1. CuLiO [I4/mmm], carbon substitutional on oxygen: r²SCAN with HSE06 band edges number of singly occupied orbitals in the 0 charge state 2, number of singly occupied orbitals in the -1 charge state 1
2. AgCuHgSiS4 [I-4], Al on Si's site: r²SCAN with HSE06 band edges number of singly occupied orbitals in the 0 charge state 1, number of singly occupied orbitals in the -1 charge state 0.00
3. Li5TlO4 [P42/nmc], O vacancy, site 8g at 0.25 0.64 0.02: r²SCAN with HSE06 band edges (remark: further charges may be stable) number of singly occupied orbitals in the +2 charge state 0.00, number of singly occupied orbitals in the +1 charge state 1, number of singly occupied orbitals in the 0 charge state 0.00
4. CdCON₂H₄Cl₂ [P1̄], sulfur substitutional on chlorine, crystallographic site 2i, (x, y, z) = (0.19, 0.69, 0.99): r²SCAN+rVV10 with HSE06 band edges number of singly occupied orbitals in the +1 charge state 2, number of singly occupied orbitals in the 0 charge state 1, number of singly occupied orbitals in the -1 charge state 0.00
5. tricalcium tungstate [R3̄], nickel substitutional on tungsten, Wyckoff position 3a (0, 0, 0): r²SCAN with HSE06 band edges number of singly occupied orbitals in the +1 charge state 1, number of singly occupied orbitals in the 0 charge state 2, number of singly occupied orbitals in the -1 charge state 1, number of singly occupied orbitals in the -2 charge state 0.00, number of singly occupied orbitals in the -3 charge state 1, number of singly occupied orbitals in the -4 charge state 2
6. Ga8SbAs7 [F-43m], Sb on Ga's site, site 16e at 0.62 0.62 0.62: r²SCAN with HSE06 band edges (remark: further charges may be stable) number of singly occupied orbitals in the +2 charge state 0.00, number of singly occupied orbitals in the +1 charge state 1, number of singly occupied orbitals in the 0 charge state 0.00
7. SnAlSbO₆ [P3̄1c], oxygen-site vacancy: r²SCAN with HSE06 band edges (remark: further charges may be stable) number of singly occupied orbitals in the +2 charge state 0.00, number of singly occupied orbitals in the +1 charge state 1, number of singly occupied orbitals in the 0 charge state 0.00
8. boron disulfide [P2₁/c], phosphorus substitutional on sulfur, crystallographic site 4e, x/a = 0.39, y/b = 0.74, z/c = 0.78: r²SCAN+rVV10 with HSE06 band edges number of singly occupied orbitals in the +1 charge state 0.00, number of singly occupied orbitals in the 0 charge state 1, number of singly occupied orbitals in the -1 charge state 0.00
9. rhombohedral BaTiO3 [R3m], interstitial H: r²SCAN with HSE06 band edges (remark: further charges may be stable) number of singly occupied orbitals in the +1 charge state 0.00, number of singly occupied orbitals in the 0 charge state 1
10. BaGa4O7 [Pmn21], N on O's site, site 4b at 0.23 0.85 0.36: r²SCAN with HSE06 band edges number of singly occupied orbitals in the +1 charge state 0.00, number of singly occupied orbitals in the 0 charge state 1, number of singly occupied orbitals in the -1 charge state 0.00
11. CsOH·3H₂O [P2₁/c], hydrogen-site vacancy, crystallographic site 4e, x/a = 0.35, y/b = 0.66, z/c = 0.41: r²SCAN+rVV10 with HSE06 band edges number of singly occupied orbitals in the +3 charge state 2, number of singly occupied orbitals in the +2 charge state 1, number of singly occupied orbitals in the +1 charge state 0.00, number of singly occupied orbitals in the -1 charge state 0.00
12. cubic perovskite barium zirconium oxide, nitrogen substitutional on oxygen: r²SCAN with HSE06 band edges number of singly occupied orbitals in the +3 charge state 2, number of singly occupied orbitals in the +2 charge state 1, number of singly occupied orbitals in the +1 charge state 0.00, number of singly occupied orbitals in the 0 charge state 1, number of singly occupied orbitals in the -1 charge state 0.00
13. ZnMgSe₂ [Pmc2₁], magnesium-site vacancy: r²SCAN+rVV10 with HSE06 band edges number of singly occupied orbitals in the +2 charge state 0.00, number of singly occupied orbitals in the -1 charge state 1, number of singly occupied orbitals in the -2 charge state 0.00
14. cubic zirconium tungstate [P2₁3], aluminum substitutional on zirconium: r²SCAN with HSE06 band edges (remark: further charges may be stable) number of singly occupied orbitals in the 0 charge state 1, number of singly occupied orbitals in the -1 charge state 0.00
15. ZnCa₂O₃ [Cmc2₁], lithium substitutional on zinc: r²SCAN with HSE06 band edges number of singly occupied orbitals in the +1 charge state 0.00, number of singly occupied orbitals in the 0 charge state 1, number of singly occupied orbitals in the -1 charge state 0.00
16. BiAgF₄ [P4/mmm], silver interstitial: r²SCAN with HSE06 band edges number of singly occupied orbitals in the +1 charge state 0.00, number of singly occupied orbitals in the 0 charge state 1